DFT results

Calculations on TiV3N4 (space group Pm-3m) with r2SCAN yield a magnetic moment per atom of 0.00 μB/atom.
Calculations on InSb3Se6 (space group R3m) with r²SCAN+rVV10 yield a magnetic moment per atom of 0.00 μB/atom.
With r²SCAN+U, we obtain for BiNi2BP2O10 (space group P2_1/m) a magnetic moment per atom of 0.00 μB/atom.
Calculations on Sr3Hg3Bi4 (space group I-43d) with r²SCAN+rVV10 yield a magnetic moment per atom of 0.00 μB/atom.